Computed values

Within optB88-vdW on rev-vdW-DF2 geometries, an ordered monolayer of C6H6O (R-OH → RO* + ½ H2, R = phenyl) on bare Al(111) (remark: this kind of calculation missed its lab check) is found to have a most stable coverage by energy per molecule (among 3.63, 4.15 and 4.84) of 4.84 molecules/nm².
An ordered monolayer of the sulfonic acid C6H6O3S (R-SO3H → RSO3* + H*, R = phenyl, H* on a surface anion) on pristine AlN(10-10) was studied in BEEF-vdW on rev-vdW-DF2 geometries (remark: this kind of calculation missed its lab check), where its most stable coverage by energy per molecule (among 2.59, 3.24 and 4.32) equals 2.59 molecules/nm².
An ordered monolayer of the thiol C8H18S (R-SH → RS* + ½ H2, R = octyl) on pristine NiAl(110) was studied in rev-vdW-DF2 (remark: this kind of calculation missed its lab check), where its surface density that minimises the energy per molecule, of the two values 3.46 and 4.33 equals 3.46 molecules/nm².
Within optB88-vdW on rev-vdW-DF2 geometries, an ordered monolayer of the sulfonic acid C6H6O3S (R-SO3H → RSO3* + ½ H2, R = phenyl) on pristine RuAl(110) (remark: this kind of calculation missed its lab check; r2SCAN+rVV10's magnetism here may be an artefact; at one density or more, a ring has leant over, and binds through its carbons) is found to have a surface density that minimises the energy per molecule, of the two values 3.19 and 3.99 of 3.99 molecules/nm².
Within rev-vdW-DF2, an ordered monolayer of the sulfonic acid C8H18O3S (R-SO3H → RSO3* + H*, R = octyl, H* on a surface anion) on bare tetragonal SrTiO3(001), TiO2-ended (remark: this kind of calculation missed its lab check) is found to have a most stable coverage by energy per molecule (among 2.2, 3.3 and 4.95) of 3.30 molecules/nm².
Within optB88-vdW on rev-vdW-DF2 geometries, an ordered monolayer of the carboxylic acid C9H18O2 (R-COOH → RCOO* + ½ H2, R = octyl) on bare Ni(111) (remark: this kind of calculation missed its lab check) is found to have a most stable coverage by energy per molecule (among 3.85, 4.81 and 5.5) of 4.81 molecules/nm².
Within r2SCAN+rVV10 on rev-vdW-DF2 geometries, an ordered monolayer of the carboxylic acid C12H24O3 (R-COOH → RCOO* + ½ H2, R = 11-hydroxyundecyl) on bare Rh(111) (remark: this kind of calculation missed its lab check) is found to have a most stable coverage by energy per molecule (among 4.02, 4.6 and 5.36) of 4.02 molecules/nm².
Within rev-vdW-DF2, an ordered monolayer of the phosphonic acid C11H25O4P (R-PO(OH)2 → RPO3H* + ½ H2, R = 11-hydroxyundecyl) on clean Ta(110) (remark: this kind of calculation missed its lab check) is found to have a most stable coverage by energy per molecule (among 3.72, 4.35 and 5.21) of 4.35 molecules/nm².
An ordered monolayer of the thiol C11H25NS (R-SH → RS* + H*, R = 11-aminoundecyl, H* on a surface anion) on pristine m-ZrO2(-111) was studied in rev-vdW-DF2 (remark: this kind of calculation missed its lab check; at one density or more, protons moved, so the layer isn't quite the equation's product), where its surface density that minimises the energy per molecule, of the two values 2.25 and 4.51 equals 2.25 molecules/nm².
Within r2SCAN+rVV10 on rev-vdW-DF2 geometries, an ordered monolayer of the sulfonic acid C10H5F17O3S (R-SO3H → RSO3* + H*, R = 1H,1H,2H,2H-perfluorodecyl, H* on a surface anion) on bare monoclinic HfO2(001) (remark: this kind of calculation missed its lab check; at one density or more, includes a rearrangement of the surface) is found to have a most stable coverage by energy per molecule (among 1.9, 2.53 and 3.79) of 1.90 molecules/nm².
Within r2SCAN+rVV10 on rev-vdW-DF2 geometries, an ordered monolayer of the carboxylic acid C13H23F3O2 (R-COOH → RCOO* + ½ H2, R = 12,12,12-trifluorododecyl) on clean Ir(111) (remark: this kind of calculation missed its lab check) is found to have a most stable coverage by energy per molecule (among 3.14, 3.93 and 4.49) of 4.49 molecules/nm².
Within r2SCAN+rVV10 on rev-vdW-DF2 geometries, an ordered monolayer of the aminosilane C11H19NSi (O-H* + R-SiMe2(NMe2) → O-SiMe2R* + HNMe2, R = benzyl) on α-SiO2(0001) (quartz) bearing 9.7 geminal Si-OH groups per nm² (remark: this kind of calculation missed its lab check) is found to have a most stable coverage by energy per molecule (among 1.95, 2.44 and 3.25) of 2.44 molecules/nm².
An ordered monolayer of the phosphonic acid C11H26NO3P (R-PO(OH)2 → RPO3H* + ½ H2, R = 11-aminoundecyl) on bare Ag(111) was studied in optB88-vdW on rev-vdW-DF2 geometries (remark: this kind of calculation missed its lab check), where its most stable coverage by energy per molecule (among 3.47, 3.97 and 4.63) equals 3.97 molecules/nm².
Within BEEF-vdW on rev-vdW-DF2 geometries, an ordered monolayer of the phosphonic acid C10H6F17O3P (R-PO(OH)2 → RPO3H* + H*, R = 1H,1H,2H,2H-perfluorodecyl, H* on a surface anion) on uncoated beta-Ga2O3(010) (remark: this kind of calculation missed its lab check; at one density or more, protons moved, so the layer isn't quite the equation's product; at one density or more, includes a rearrangement of the surface) is found to have a surface density that minimises the energy per molecule, of the two values 1.46 and 2.91 of 1.46 molecules/nm².
Within optB88-vdW on rev-vdW-DF2 geometries, an ordered monolayer of the carboxylic acid C11H5F17O2 (R-COOH → RCOO* + ½ H2, R = 1H,1H,2H,2H-perfluorodecyl) on clean Nb(110) (remark: this kind of calculation missed its lab check; at one density or more, a carboxylate has bent over, and binds through its carbon too) is found to have a most stable coverage by energy per molecule (among 2.61, 3.26 and 3.72) of 3.26 molecules/nm².
An ordered monolayer of the thiol C10H5F17S (R-SH → RS* + ½ H2, R = 1H,1H,2H,2H-perfluorodecyl) on clean Cu(110) was studied in BEEF-vdW on rev-vdW-DF2 geometries (remark: this kind of calculation missed its lab check; without the metal adatoms that real thiolates bind), where its most stable coverage by energy per molecule (among 2.79, 3.19 and 3.72) equals 3.72 molecules/nm².